Simulation summary

- excess Ru atom in non-crystalline W50Si20N30, relaxed from the largest voids, site-averaged: PBEsol on r2SCAN geometries (remark: the same calculation in r2SCAN missed its lab check; a learned potential made the glass; single hops understate the barrier to diffusion) barrier of the easiest single hop 1.43 eV, solution energy at the easiest hop's saddle (against bulk Ru) 1.56 eV
- the Σ49 (9-14)[11-2] symmetric tilt grain boundary in fcc Al: RPBE (remark: not checked against measurements) work of separation 1.32 J/m²
- B20 AlPd, grain-boundary-free, perfectly rough surfaces (p = 0), orientationally averaged: r2SCAN + a Boltzmann size-effect model (remark: not checked against measurements; its bulk resistivity comes from a calculation that missed its lab check; leaves out conduction by topological surface states) thin-film resistivity at 295 K (5 nm thick) 30.4 μΩ cm, thin-film resistivity at 295 K (10 nm thick) 22.2 μΩ cm, thin-film resistivity at 295 K (20 nm thick) 17.6 μΩ cm, thin-film resistivity at 295 K (50 nm thick) 14.8 μΩ cm
- N2O adsorbed on bare rutile TiO2(110), coverage 0.87 per nm², intact: r2SCAN+rVV10 (remark: depends on the slab's thickness) adsorption energy (negative if bound) -0.52 eV